Simulation summary

HSE06 with r2SCAN's spin-orbit shift gives Mo0.25W0.75S2 on HgI2 a calculated bandgap of the bottom layer of 2.56 eV and a calculated bandgap of the top layer of 2.05 eV.

HSE06 with r2SCAN's spin-orbit shift predicts that a bilayer with ZrS2 on top of PtTeSe has a calculated bandgap of the bottom layer of 1.13 eV and a calculated bandgap of the top layer of 1.98 eV.

HSE06 with r2SCAN's spin-orbit shift predicts that a bilayer with CdCl2 on top of CdI2 has a calculated bandgap of the bottom layer of 3.12 eV and a calculated bandgap of the top layer of 5.39 eV.

HSE06 with r2SCAN's spin-orbit shift gives a bilayer with WSeS on top of Sb2Te3 a calculated bandgap of the bottom layer of 0.718 eV and a calculated bandgap of the top layer of 1.90 eV.

HSE06 with r2SCAN's spin-orbit shift predicts that a bilayer with PtTe2 on top of WTeSe has a calculated bandgap of the bottom layer of 1.49 eV and a calculated bandgap of the top layer of 0.646 eV.

HSE06 with r2SCAN's spin-orbit shift predicts that a bilayer with PbBi2Te4 on top of In2Se3-tet has a calculated bandgap of the bottom layer of 1.50 eV.

HSE06 with r2SCAN's spin-orbit shift predicts that a bilayer with CdPSe3 on top of SnS has a calculated bandgap of the bottom layer of 2.13 eV and a calculated bandgap of the top layer of 2.37 eV.

HSE06 with r2SCAN's spin-orbit shift predicts that a bilayer with MoSSe on top of In2Se3-tet has a calculated bandgap of the bottom layer of 1.50 eV and a calculated bandgap of the top layer of 1.94 eV.

HSE06 with r2SCAN's spin-orbit shift predicts that a bilayer with CaFI on top of Bi2Se3 has a calculated bandgap of the bottom layer of 0.915 eV and a calculated bandgap of the top layer of 5.25 eV.

HSE06 with r2SCAN's spin-orbit shift predicts that a bilayer with SnS on top of MoSe2 has a calculated bandgap of the bottom layer of 1.79 eV and a calculated bandgap of the top layer of 2.13 eV.

HSE06 with r2SCAN's spin-orbit shift predicts that a bilayer with SrFI on top of GaSe has a calculated bandgap of the bottom layer of 2.98 eV and a calculated bandgap of the top layer of 5.42 eV.

HSE06 with r2SCAN's spin-orbit shift gives a bilayer with HfS3 on top of InSe a calculated bandgap of the bottom layer of 2.39 eV and a calculated bandgap of the top layer of 1.94 eV.

HSE06 with r2SCAN's spin-orbit shift predicts that WSeS on HfSSe has a calculated bandgap of the bottom layer of 1.41 eV and a calculated bandgap of the top layer of 1.90 eV.

HSE06 with r2SCAN's spin-orbit shift gives a bilayer with BiOCl on top of BiClTe a calculated bandgap of the bottom layer of 1.54 eV and a calculated bandgap of the top layer of 3.51 eV.

HSE06 with r2SCAN's spin-orbit shift gives a bilayer with In2Se3-oct on top of SnS2 a calculated bandgap of the bottom layer of 2.46 eV and a calculated bandgap of the top layer of 1.50 eV.

HSE06 with r2SCAN's spin-orbit shift predicts that a bilayer with HfNCl on top of WSi2N4 has a calculated bandgap of the bottom layer of 2.73 eV and a calculated bandgap of the top layer of 3.37 eV.

HSE06 with r2SCAN's spin-orbit shift gives a bilayer with CdCl2 on top of SbI3 a calculated bandgap of the bottom layer of 2.42 eV and a calculated bandgap of the top layer of 5.39 eV.

HSE06 with r2SCAN's spin-orbit shift gives a bilayer with ZrSe2 on top of WSeTe (remark: unreliable, as it has next to no gap) a calculated bandgap of the bottom layer of 1.49 eV and a calculated bandgap of the top layer of 1.08 eV.

HSE06 with r2SCAN's spin-orbit shift predicts that a bilayer with SbI3 on top of MoTe2 has a calculated bandgap of the bottom layer of 1.37 eV and a calculated bandgap of the top layer of 2.42 eV.

HSE06 with r2SCAN's spin-orbit shift predicts that a bilayer with Mo0.5W0.5Te2 on top of SiH has a calculated bandgap of the bottom layer of 2.91 eV and a calculated bandgap of the top layer of 1.29 eV.

HSE06 with r2SCAN's spin-orbit shift gives a bilayer with arsenene on top of PbI2 a calculated bandgap of the bottom layer of 2.54 eV and a calculated bandgap of the top layer of 2.12 eV.

HSE06 with r2SCAN's spin-orbit shift predicts that a bilayer with LaOI on top of Bi2Se3 has a calculated bandgap of the bottom layer of 0.915 eV and a calculated bandgap of the top layer of 4.50 eV.

HSE06 with r2SCAN's spin-orbit shift predicts that a bilayer with MgCl2 on top of WTeSe has a calculated bandgap of the bottom layer of 1.49 eV and a calculated bandgap of the top layer of 7.44 eV.

HSE06 with r2SCAN's spin-orbit shift gives a bilayer with PtSSe on top of MgAl2Se4 a calculated bandgap of the bottom layer of 2.10 eV and a calculated bandgap of the top layer of 2.11 eV.

HSE06 with r2SCAN's spin-orbit shift gives a bilayer with PtTe2 on top of MoSi2N4 a calculated bandgap of the bottom layer of 2.40 eV and a calculated bandgap of the top layer of 0.646 eV.

HSE06 with r2SCAN's spin-orbit shift predicts that a bilayer with WSeS on top of HfS2 has a calculated bandgap of the bottom layer of 2.01 eV and a calculated bandgap of the top layer of 1.90 eV.

HSE06 with r2SCAN's spin-orbit shift gives a bilayer with PtSe2 on top of PtSeS a calculated bandgap of the bottom layer of 2.11 eV and a calculated bandgap of the top layer of 1.74 eV.

HSE06 with r2SCAN's spin-orbit shift gives a bilayer with CaFI on top of MoTe2 a calculated bandgap of the bottom layer of 1.37 eV and a calculated bandgap of the top layer of 5.25 eV.

HSE06 with r2SCAN's spin-orbit shift predicts that a bilayer with MgI2 on top of PtSeS has a calculated bandgap of the bottom layer of 2.11 eV and a calculated bandgap of the top layer of 4.25 eV.

HSE06 with r2SCAN's spin-orbit shift predicts that a bilayer with PtO2 on top of InSe has a calculated bandgap of the bottom layer of 2.39 eV and a calculated bandgap of the top layer of 3.43 eV.

HSE06 with r2SCAN's spin-orbit shift gives a bilayer with Mo0.75W0.25Te2 on top of GaS a calculated bandgap of the bottom layer of 3.30 eV and a calculated bandgap of the top layer of 1.33 eV.

HSE06 with r2SCAN's spin-orbit shift gives a bilayer with HfSSe on top of SnS a calculated bandgap of the bottom layer of 2.13 eV and a calculated bandgap of the top layer of 1.41 eV.